Within rev-vdW-DF2, the reaction Al(N(CH3)2)(iPr-amd)* → Al(iPr-amd)* + N(CH3)2* on Al-terminated NiAl(100) (iPr-amd: N,N'-diisopropylacetamidinate) is found to have a breaking Al-N bond distance at the TS of 2.17 Å, an absolute value of the transition-state imaginary frequency, frozen slab of 72 cm-1 and a ΔZPE‡ (forward) of -0.02 eV.